First-principles data

Formula & Space group & Method & Remark & Energy of mixing from SiO2 and GeO2 in the Fd-3m structure [meV/atom] \\
\hline
SiGe3O8 & P-4m2 & MACE-MPA-0 (machine-learned potential) & doubtful: the cell and its end members may not have kept one structure & 3.893 \\